The (111) surface of Sr2FeTaO6 (space group P21/c) was studied in r²SCAN, where its γ_surf equals 1.27 J m⁻². Within r²SCAN, a pyrochlore Pt2Tl2O7(110) slab is found to have a γ_surf of 1.64 J m⁻². The (0001) surface plane of calcium cadmium arsenide CaCd2As2 (space group P-3m1) was studied in r²SCAN, where its γ_surf equals 0.51 J m⁻². an intermetallic Sc2Pd2In(112) slab (space group P4_2/mnm) was studied in r²SCAN, where its γ_surf equals 1.35 J m⁻². Within r²SCAN, the (11-1) surface of MgAl10O16 (space group Cm) is found to have a γ_surf of 1.31 J m⁻². an intermetallic Ag6HgIn(104) slab (space group Amm2) was studied in r²SCAN, where its γ_surf equals 0.82 J m⁻². Within r²SCAN, the (001) surface plane of holmium chromium oxide HoCrO3 (space group Pnma) is found to have a γ_surf of 1.88 J m⁻². Within r²SCAN, an intermetallic Hf4PdAg(103) slab (space group P4/mmm) is found to have a γ_surf of 1.79 J m⁻².